DFT results

When corundum-type Ti2O3 [R-3c] is calculated with r2SCAN meta-GGA (remark: doubtful), the electronic density of states near the Fermi level (within about 0.2 eV) is 0.273 states/eV per atom.
We ran DFT (PBE) on Cd1 Pb2 Te3 [P-3m1, no. 164] and found that its unit cell dimension a is 4.546 angstrom, its lattice parameter c is 11.09 angstrom, its ρ_calc is 7.609 g/cm³ and its average nearest-neighbor distance is 3.177 angstrom.
When Hf1 O4 Si1 [Pmn21, no. 31] (using the GeSiO4 cell parameters) is calculated with DFT (PBEsol), the computed Eg is 2.54 eV. Experiment gives unstrained Hf1 O4 Si1 (amorphous) a band gap of 6.0 eV.
When O6 Pb2 Sn1 Ti1 [Amm2, no. 38] is calculated with GW (G0W0@PBE), the computed Eg is 3.19 eV.
When Zn4Te3S [Cm] (P1 order with 46% unlike pairs) is calculated with PET-OMAD-S (machine-learned potential), the heat of formation is -0.47 eV per atom.
When Ir6 Mo1 Si6 [P6/mmm, no. 191] is calculated with r2SCAN meta-GGA (remark: doubtful), the volume per atom is 14.5 Å^3/atom.
When Al4 Cu1 Rh1 [P4/mmm, no. 123] (external pressure of 3 GPa) is calculated with DFT (PBEsol), the computed Eg is 0.00 eV.
We ran DFT (PBE) on 2H-CuGaO2 (-1.5% (0001) biaxial strain) and found that its min. optical phonon freq. at Γ (imag. as negative) is 52.68 cm^-1.
When Cu3TeS3Cl [R3m] (+1% biaxial strain in the (11-20) plane) is calculated with r2SCAN meta-GGA (remark: doubtful), the CBM effective mass is 0.69 m₀.
We ran DFT (PBE) on Au6 S5 Tl4 [P31m, no. 157] and found that its CBM effective mass is 0.29 m₀.
When ordered Zr0.5Ti0.5Se2 [P2/m, no. 10] (+2.4% (100) biaxial strain) is calculated with PBE+D3(BJ), the computed Eg is 0.00 eV.
We ran DFT (PBE) on FeCoPtNi [Pmmm] and found that its heat of formation is -0.16 eV per atom.
When Bi1 O7 Ta1 Y2 [Imma, no. 74] is calculated with BLYP, the CBM effective mass is 0.79 m₀.
When ordered Mo0.75W0.25S2 [Pmm2, no. 25] (-0.8% (010) biaxial strain) is calculated with GFN1-xTB (tight binding) (remark: doubtful: it relaxed to a cell whose proportions differ from the given one's by over 8%), the computed Eg^dir is 1.345 eV.
We ran DFT (PBEsol) on Pt1 Ru9 [P-6m2, no. 187] (-1% (10-10) biaxial strain) and found that its computed Eg is 0.00 eV.
When As1 In3 Sb2 [Imm2, no. 44] is calculated with DFT (PBEsol), the maximum distance from As to its first-shell neighbors is 2.682 angstrom.
We ran DFT (PBE) on Mo1 S4 V1 [P-6m2, no. 187] (remark: doubtful: it includes the strain energy of another functional's geometry) and found that its heat of formation is -0.91 eV per atom.
When Cd3 Pt3 Sn2 [Pmm2, no. 25] is calculated with DFT (PBEsol), the electronic density of states near the Fermi level (within about 0.2 eV) is 0.374 states/eV per atom.
We ran MACE-MPA-0 (machine-learned potential) on Hg1 S2 Se1 Zn2 [P3m1, no. 156] and found that its K0 is 54 GPa.
We ran r2SCAN meta-GGA on C1 Si7 [P3m1, no. 156] and found that its ρ_calc is 2.460 g/cm³, its average nearest-neighbor distance is 2.183 angstrom, its unit cell dimension a is 3.649 angstrom, its lattice parameter c is 12.21 angstrom and its avg. NN distance at the C site (4 neighbors) is 2.118 angstrom.
When Se2 Si1 [I-42d, no. 122] (using the GeSe2 cell parameters) is calculated with DFT (PBE) (remark: doubtful), the CBM effective mass is 0.65 m₀.
When HfZrO4 [P-4m2] (+1% biaxial strain in the (001) plane) is calculated with DFT (PBE), the strain perpendicular to the (001) plane is -0.387 %.
When ordered Mg0.25Cd0.25Zn0.5S [P3m1, no. 156] (-0.75% (0001) biaxial strain) is calculated with r2SCAN meta-GGA, the CBM effective mass is 0.21 m₀.
When Co1 Pd1 [P-6m2, no. 187] (using the CoAg cell parameters) is calculated with DFT (PBE) (remark: doubtful), the electronic density of states near the Fermi level (within about 0.2 eV) is 1.241 states/eV per atom.
When ordered Sc0.4In0.4Al0.2N [C2/m, no. 12] (ε_[010] = +1.5%, uniaxial) is calculated with DFT (PBE) (remark: doubtful), the reciprocal of the direction-averaged inverse hole effective mass is 0.727 m₀.
We ran PBE+D3(BJ) on S1 Se1 Sn1 [P-6m2, no. 187] and found that its volume per atom is 22.9 Å^3/atom.
When C4 Ta3 Zr1 [R-3m, no. 166] is calculated with r2SCAN meta-GGA, the volume per atom is 11.5 Å^3/atom.
We ran MACE-MPA-0 (machine-learned potential) on Co3 Ru1 Si8 [Cmmm, no. 65] (-1.5% (001) biaxial strain) and found that its strain energy per atom is 4.857 meV per atom and its mean in-plane stress σ∥ (positive = tensile) is -3.995 GPa.
We ran PBE+U on O18 Pb1 V6 Zr2 [P-1, no. 2] and found that its unit cell dimension a is 6.641 angstrom, its b lattice parameter is 6.819 angstrom and its lattice parameter c is 7.011 angstrom.
When Ag3 Se2 Tl1 [C2/m, no. 12] is calculated with r2SCAN meta-GGA, the reciprocal of the direction-averaged inverse hole effective mass is 0.348 m₀.
When B4 Mn2 Os1 Tb1 [Cmcm, no. 63] is calculated with DFT (PBE) (remark: 4f levels left out), the computed Eg sampled on the k-grid (possibly larger than the full-zone gap, set to 0 when less than 0.1 eV) is 0.00 eV.
When Al1 As2 B2 P1 [P3m1, no. 156] is calculated with DFT (PBEsol), the volume per atom is 15.6 Å^3/atom.